DFT results

(101)-oriented α-cristobalite SiO2 with 4.9 single surface silanol groups per square nanometer, etch step (*NH)2(*O)SiF + H2O(g) → (*NH)2SiF(OH) + *OH (H2O breaking the Si-O back bond; NH in place of two of the site's O neighbours), simulation cell of 1.63 nm² by r2SCAN+rVV10 → calculated band gap of the thin slab before the reaction step, including surface states 5.85 eV, calculated transition-state bandgap of the thin slab with surface states 5.33 eV, calculated E_g of the thin slab with adsorbed products, surface states included 5.66 eV
slab of Si(111) whose top-layer atoms are each capped with one H, etch step (*Si)Si(OH)3 + HCl(g) → *SiH + SiCl(OH)3(g) (HCl breaking the last Si-Si back bond), simulation cell of 1.15 nm² by r2SCAN+rVV10 (remark: its k-points omit Γ, so the gap may be too wide) → calculated band gap of the thin slab before the reaction step, including surface states 1.43 eV, calculated transition-state bandgap of the thin slab with surface states 1.43 eV, calculated thin-slab E_gap incl. surface states after reaction and desorption of any volatile product 1.43 eV
NH2/NH-terminated β-Si3N4(0001) (6.0 NH2/nm², 6.0 NH/nm²), etch step (*N)2(*NH)SiF + H2O(g) → (*N)2SiF(OH)···*NH2 (H2O adding across the Si-N back bond (to *NH); biaxially strained by +4%), simulation cell of 1.62 nm² by HSE06-D3(BJ)//r2SCAN+rVV10 → calculated band gap of the thin slab before the reaction step, including surface states 4.41 eV, energy of the highest occupied state of the initial slab, referenced to vacuum -5.15 eV, LUMO level of the slab before the etch step (E_vac = 0) -0.74 eV, calculated transition-state bandgap of the thin slab with surface states 4.45 eV, calculated E_g of the thin slab with adsorbed products, surface states included 4.31 eV
(2×1)-reconstructed Si0.5Ge0.5(100) surface with each dimer atom terminated by one hydrogen atom, etch step (*Ge)2(*SiH)GeH + Cl(g) → (*Ge)2(*SiH)Ge• + HCl(g) (Cl• taking H), simulation cell of 1.22 nm² by r2SCAN+rVV10 (remark: its k-points omit Γ, so the gap may be too wide; one random arrangement of the alloy) → calculated band gap of the thin slab before the reaction step, including surface states 1.68 eV, calculated thin-slab E_gap incl. surface states after reaction and desorption of any volatile product 0.89 eV
H-Ge(100) surface (2×1, 1 H on each dimer atom), etch step F2(g) → F (on a further Ge) + F (on the site's own Ge), with none of the surface's bonds parted (the first reaction of F2 near the Ge-Ge back bond of (*Ge)2GeF2; once the site has reacted with 1 HF), simulation cell of 1.28 nm² by HSE06-D3(BJ)//r2SCAN+rVV10 (remark: its k-points omit Γ, so the gap may be too wide) → calculated band gap of the thin slab before the reaction step, including surface states 1.83 eV, energy of the highest occupied state of the initial slab, referenced to vacuum -5.45 eV, LUMO level of the slab before the etch step (E_vac = 0) -3.62 eV